DFT results

compound, space group, method, magnetic moment [μB/atom]
defect chalcopyrite HgGa₂Se₄, -, r2SCAN+rVV10, 0.00
Mg₄AsPN₆, "Cm, monoclinic", r²SCAN, 0.00